Computed values

CaNb6Sn6 (P6/mmm, #191), substitutional Ga impurity at the Sn site (Ga_Sn) (site 1 of 3), 1 of 12 replaced / hybrid DFT (HSE06) / energy of substitution 0.46 eV
LaAuN (P4/nmm), (100) surface, 5.5 Å film / DFT (r2SCAN) / work function φ 2.95 eV
MgCd3S3Se (Pm, #6), neutral Cd-site vacancy (V_Cd) (site 1 of 3), 32-atom supercell / DD-RSH-CAM (remark: doubtful) / total spin moment m_s of the cell 2 Bohr magnetons
D03 Ta3W (Fm-3m) / HSE12 / density of states within about 0.2 eV of the Fermi energy 0.790 states/eV per atom / ⟨v_F⟩ 7.746 10⁵ m/s
W2Ir9Pd (P4/mmm, #123), neutral Ir-on-W antisite (Ir_W), 48-atom supercell, referenced to the pure elements / PET-OMat-S (machine-learned potential) / formation enthalpy 1.72 eV
KSnF3 (P2_1/m, #11) / hybrid DFT (HSE06) / calculated widest gap in the density of states around E_F 4.640 eV / calculated E_LUMO − E_HOMO 4.640 eV
BaAgBiTe3 (P2_1/m, #11) / hybrid DFT (HSE06) / unit-cell edge length a 9.365 Å / cell length b 4.565 Å / c 10.05 Å / β (conventional cell) 103.7 °
Pt2Cu (R-3m, #166), (0001) surface, film 13.2 angstroms in thickness / BEEF-vdW / work function φ 5.87 eV
LaAlSi2 (P-3m1, #164), (11-20) surface, film 4.2 angstroms in thickness / PET-MAD-S 1.6 (machine-learned potential) / surface energy γ 1.03 J/m²
CuC2N3 (Cmcm), Ru substituting for Cu, 1 in 6 / DFT (LDA) (remark: doubtful: the moment doesn't fit the electron count, so bands are partly filled on this k-mesh) / total spin moment m_s of the cell 2.876 Bohr magnetons / largest on-site spin moment 2.035 Bohr magnetons
Ba4PbSn3O12 (Im-3m, #229), substitutional Cr impurity at the Sn site (Cr_Sn), 1 of 6 replaced / DFT (PBEsol) / density of states within about 0.4 eV of the Fermi energy 0.114 states/eV per atom / spin polarization around the Fermi energy 89.94 % / total spin moment m_s of the cell 1.906 Bohr magnetons / largest on-site spin moment 1.632 Bohr magnetons
Al6As5Sb (C222, #21) / DFT (r2SCAN) / unit-cell edge length a 5.763 Å / cell length b 17.27 Å / c 5.762 Å